Computed values

[r2SCAN+D3(BJ)] MgCd₂S₃ [P-3m1, trigonal] (remark: without LO-TO splitting): highest phonon wavenumber at q = 0 (without LO–TO splitting) = 330 1/cm